DFT results

DFT (PBEsol) gives Sn3Ge5 in P3m1 (+0.75% uniaxial strain along [11-20]) an a of 4.225 Å, a c lattice constant of 14.01 Å, a density of 5.489 g/cm^3, a mean nearest-neighbor separation of 2.572 Å, a shortest center-to-vertex distance in the Ge coordination polyhedron of 2.500 Å and a longest Ge–neighbour distance in the first coordination sphere of 2.645 Å.